First-principles data

SrSnBi2 (space group P4/mmm, #123) | r2SCAN+rVV10 | ΔHf -0.46 eV per atom
MnAl3Cr4O12 (space group P-1, #2) | r2SCAN+U | ΔHf -2.68 eV per atom
Zr3CoSi3 (space group Pnma, #62) | DFT (r2SCAN) | ΔHf -0.86 eV per atom
Cs2Ni3In5 (space group R-3m, #166) | r2SCAN+rVV10 | ΔHf -0.21 eV per atom
Ga2Al4O9 (space group C2/m, #12) | hybrid DFT (HSE06) | ΔHf -2.75 eV per atom
Hf4Pb2C3 (space group R-3m, #166) | DFT (r2SCAN) | ΔHf -0.77 eV per atom
Li3ScAl2C3 (space group Imm2, #44) | DFT (r2SCAN) | ΔHf -0.20 eV per atom
calcium-ferrite-type CaGa2O4 | DFT (r2SCAN) | ΔHf -2.45 eV per atom